r2SCAN gives the (10-10) facet of La3CrWO6S3 [P63/m, hexagonal] (terminated by a half layer of Cr over S) a computed E_gap at the surface of 1.10 eV. r2SCAN predicts that the (10-10) surface of ZnO [P63mc] (ending in half a plane of ZnO over ZnO) has a computed E_gap at the surface of 0.00 eV. r²SCAN+U predicts that the (001) facet of V4O3F9 [C2, monoclinic] (terminated by a half layer of O over F) has a computed E_gap at the surface of 0.74 eV. r²SCAN+rVV10 predicts that the (110) surface of Na2AuBi [Cmcm] (ending in half a plane of Na over Bi) has a computed E_gap at the surface of 0.49 eV.